1. MoFe2B4 (Immm): LAK total magnetic moment per atom 0.4 μ_B/atom
2. Ag4ClI3 (P3m1): PBE+D3 hole eff. mass (directional harmonic avg.) 0.683 m0
3. Fe3Co3Cd2C2 (P4mm): DFT (r2SCAN) average DOS within approximately ±0.2 eV of the Fermi level 0.702 states/eV per atom, near-E_F spin polarization -56.14 %, largest atomic spin magnetic moment 2.352 Bohr magnetons
4. BaPbZr2O6 (P4/mmm): SevenNet-l3i5 (machine-learned potential) mean atomic volume 15 A^3/atom